First-principles data

Within PBEsol ΔSCF on r2SCAN+rVV10 geometries, an N atom (in C6H19AlN3; bonded to 2 C and Al, and to Hf of the surface) of reacted Al(NMe2)3 (turned into C6H19AlN3 (with H from the slab, on Hf and O)) on amorphous HfO<sub>2</sub> with 6.7 OH groups/nm² (adsorbed at an areal density of 0.84/nm²) (remark: not checked against measurements; one small patch, and a learned potential made the glass; other products may be lower) is found to have a core-level N 1s binding-energy shift (relative to N bonded to 2 C and Al in gaseous Al(NMe2)3) of 0.10 eV.